[In(CH3N5)(OH)2(H2O)3]⁺ cation in water, distorted octahedral, singlet, ligand bound by 1 ring N, protonated at ring N; ligand, in any protonation state: 5-aminotetrazolate by B3LYP-D4/C-PCM with no outer waters → bond distance between the indium centre and the N donor in the ligand ring 2.262 Å, shortest In–OH bond length 2.069 Å, In–OH bond length (max) 2.096 Å, shortest In–O_w bond distance 2.312 Å, longest In–O(H2O) bond 2.319 Å
[In(C5H5N)(H2O)5]3+ in water, octahedral, singlet, ligand bound by 1 ring N; ligand, in any protonation state: pyridine by B3LYP-D4/C-PCM with no outer waters → bond distance between the indium centre and the N donor in the ligand ring 2.192 Å, shortest In–O_w bond distance 2.214 Å, longest In–O(H2O) bond 2.221 Å
[In(CHN4)(H2O)5]2+ cation in aqueous media, octahedral, singlet, ligand bound by 1 ring N; ligand, in any protonation state: tetrazolate by B3LYP-D4/C-PCM with no outer waters → bond distance between the indium centre and the N donor in the ligand ring 2.168 Å, shortest In–O_w bond distance 2.206 Å, longest In–O(H2O) bond 2.234 Å
[In(C7H6N2)(OH)(H2O)4]2+ cation in aqueous media, octahedral, singlet, ligand bound by 1 ring N, protonated at ring N; ligand, in any protonation state: benzimidazole by B3LYP-D4/C-PCM with no outer waters → bond distance between the indium centre and the N donor in the ligand ring 2.174 Å, d(In–OH) 2.050 Å, shortest In–O_w bond distance 2.275 Å, longest In–O(H2O) bond 2.289 Å